First-principles data

hydroxylated (-111) surface of monoclinic HfO2 with 2.3 terminal and 2.3 bridging OH groups per nm², surface Hf atom (bonded to 6 O, and to N of the adsorbate; 1.6 Å below the adsorbate-free surface's top heavy atom) beside the adsorbed product of the step (O)2Hf(NMe2)2* + H2O → (O)2Hf(NMe2)(OH)* + HNMe2 (earlier: Hf(NMe2)4 binds at O-H and loses NMe2 as HNMe2, then the grafted group loses NMe2 as HNMe2 to another O-H), coverage = 0.76/nm2 by r2SCAN on r2SCAN+rVV10 geometries (remark: the product may have lower forms) => initial-state Bader charge of Hf (no core hole) 2.62 e, Bader atomic charge q(Hf) in the core-hole final state, hole charge counted 2.73 e